Within r2SCAN+rVV10, the N_Se defect in ordered GeSe0.25S0.75 (P-1, triclinic) (atomically ordered alloy) is found to have a distance from the N atom to its nearest neighbour, Ge (charge 0) of 1.89 Å, a displacement of the N atom from the lattice site (charge 0) of 0.58 Å, a distance from the N atom to its nearest neighbour, Ge (charge -1) of 1.92 Å and a displacement of the N atom from the lattice site (charge -1) of 0.51 Å.